Simulation summary

TaNbN (space group P21/m) by PET-OMAD-S (machine-learned potential) (remark: without LO-TO splitting) => highest zone-center phonon 575 cm⁻¹
TiCoSi (space group P-62m), Ni substituting for Co, 1 in 9 by optB88-vdW (remark: doubtful: it includes the strain energy of another functional's geometry) => substitution energy -0.03 eV
MoPt2-type WPt2 by DFT (r2SCAN) => lattice constant a 2.771 Å, lattice constant b 3.958 Å, lattice constant c 8.298 Å, density 20.95 g/cm³, mean distance to the nearest neighbour 2.729 Å, shortest distance between two atoms 2.708 Å
RhPt2Ni2Al5(110) surface (space group P4/mmm), 8.3 Å thick by DFT (r2SCAN) => surface energy 1.51 J/m²
RaAs2O6(10-11) surface (space group P-31m), 10.4 Å thick by HISS+SOC => calculated smallest direct gap 5.795 eV
Nb4W2C5 (space group C2), selenium replacing carbon (SeC) (site 4 of 5), 1 in every 15 substituted by HISS => density of states within about 0.4 eV of the Fermi level 0.308 states/eV per atom
Fe3Ga2 (space group R-3m) by EV93 => density of states within about 0.2 eV of the Fermi level 0.524 states/eV per atom, spin polarisation near the Fermi level -31.17 %, largest spin moment on one atom 2.146 μB
TiV2C2 (space group R-3m), (11-20) surface, 5.9 Å film by DFT (PBEsol) => work function 3.67 eV
Mg4AlSn (space group P4/mmm), mercury replacing aluminum (HgAl), 1 in every 4 substituted by DFT (r2SCAN) => density of states within about 0.4 eV of the Fermi level 0.312 states/eV per atom
ZrTiGe2O8 (space group P2) by DFT (LDA) => calculated widest gap near the Fermi level 2.555 eV, calculated gap between filled and empty levels 2.555 eV
Ti5In6 (space group Immm) by DFT (r2SCAN) => density of states within about 0.4 eV of the Fermi level 0.750 states/eV per atom
MgMnGe, (100)-oriented film, thickness ≈ 8 Å, Ga substituted for the outermost Mg by DFT (LDA) => magnetic moment 0.88 μB per atom
BaZn2Sb2 (space group P-3m1) by hybrid DFT (HSE06) (remark: doubtful: it includes the strain energy of another functional's geometry) => formation energy -0.64 eV per atom
YPt2Ga, (10-10)-oriented film, film thickness ~11 Å, plane indexed on the ordered lattice, Pd replacing the outermost Pt atoms by DFT (PBEsol) => mean distance to the nearest neighbour 2.638 Å, height between the outermost atoms 9.761 Å, distance from a replaced site to the nearest atom of the rest of the film 2.532 Å
2H-ScCuO2 (space group P63/mmc), rhenium replacing scandium (ReSc), 25% Re doping by DFT (r2SCAN) => lattice constant a 3.209 Å, lattice constant c 11.42 Å, mean distance from the doped site to its 6 nearest neighbours 2.108 Å, change in volume per atom -0.766 %
HfZrNi4 (space group F-43m), neutral nickel on the zirconium site (NiZr), 24-site supercell by DFT (r2SCAN) => mean outward shift of the defect site's first shell of neighbours -0.055 Å, largest shift of a host atom 0.349 Å
SrCu2O4 (space group I41/a), Ni substituting for Cu, 1 in 8 by hybrid DFT (HSE06) => lattice constant a 5.968 Å, lattice constant c 9.410 Å, mean distance from the doped site to its 4 nearest neighbours 1.814 Å, change in volume per atom 0.027 %
Mg3Pd3Ga2(001) surface (space group Cmcm), 13.1 Å thick by DFT (r2SCAN) => surface energy 1.07 J/m²
Ga3Al2P2Sb3 (space group Cm) by DFT (PBEsol) => formation energy -0.23 eV per atom
Pt2Sn3 (space group R-3c) by DFT (PBEsol) => density of states within about 0.4 eV of the Fermi level 0.420 states/eV per atom
InGa2P2Sb(010) surface (space group Imm2), 10.3 Å thick by optB88-vdW => ionization energy 4.44 eV
Cs2Li3At5 (space group C2/m) by TASK => electron effective mass 0.31 electron masses
Ti2CSb (space group P63/mmc), (10-10) surface, 11.1 Å film by MACE-MPA-0 (machine-learned potential) => surface energy 1.91 J/m²
TaW7 (space group P-4m2), neutral hydrogen interstitial defect (H_i), W-rich environment, 32 atoms per supercell by r2SCAN+SOC (remark: doubtful: it includes the strain energy of another functional's geometry) => formation energy 0.19 eV
Sr3Zn2Sn2(100) surface (space group Immm), 11.4 Å thick by BEEF-vdW => density of states within about 0.2 eV of the Fermi level 0.697 states/eV per atom
Nb7Fe6 mu phase(10-11) surface, 4.2 Å thick by DFT (r2SCAN) => mean distance to the nearest neighbour 2.548 Å, distance between the film's outermost nuclei 3.367 Å, shortest distance between two atoms 2.368 Å
Si3CGe2 (space group P3m1), Sb substituting for Ge (site 1 of 2), 1 in 8 by DFT (r2SCAN) => lattice constant a 3.698 Å, lattice constant c 9.085 Å, mean distance from the doped site to its 4 nearest neighbours 2.507 Å, change in volume per atom 2.689 %
Zr2InAl(100) surface (space group I-4m2), 4.1 Å thick by HSE12s => calculated band gap 0.00 eV
TiPd2Sn(100) surface (space group I4/mmm), 4.3 Å thick by hybrid DFT (HSE06) (remark: doubtful: it includes the strain energy of another functional's geometry) => surface energy 1.46 J/m²
CaLaNi4Ge2(11-20) surface (space group P-6m2), 4.1 Å thick by r2SCAN+rVV10 => work function 3.66 eV
Rb2ZnAsH (space group P21/m), gallium replacing zinc (GaZn), 1 in every 6 substituted by DFT (PBEsol) (remark: doubtful) => calculated widest gap near the Fermi level 0.856 eV
Ti5Rh3 (space group Im-3m), neutral rhodium monovacancy (VRh), 32-site supercell by DFT (r2SCAN) => mean outward shift of the defect site's first shell of neighbours -0.092 Å, largest shift of a host atom 0.094 Å